First-principles data

Compound; Space group; Functional; net magnetization [μB/atom]
LiClO4·H2O; P1; r2SCAN+rVV10; 0.00
Ta4O7Cl5; Pmmm; r2SCAN; 0.00
monoclinic Mn3FeSb4; C2/m, #12; r2SCAN; 1.72
LiScNi6C2; Fm-3m; PBE; 0.07
orthorhombic WNiB; Pnma, #62; PBE; 0.00
La3BiFe4O12; Pm; r2SCAN+U; 0.00
spinel HgAl2S4; -; r2SCAN+rVV10; 0.00
PdOsCl6; R3; r2SCAN; 0.00